DFT results

ordered Mg0.25Cd0.75Te (space group Pmm2, #25) was studied in r2SCAN meta-GGA, where its computed band-gap energy equals 1.6 eV. Sn3GeTe4 (space group P2/c) was studied in SCAN+rVV10 (remark: doubtful: the gap is so narrow that the bands may be crossed or inverted), where its computed band-gap energy equals 0.0 eV. Within HSE06 hybrid DFT, Cd8Se5STe2 (space group F222) is found to have a computed band-gap energy of 0.0 eV. B2SbAs (space group Cm) (Cm order with 44% unlike pairs) was studied in GLLB-SC, where its computed band-gap energy equals 0.9 eV.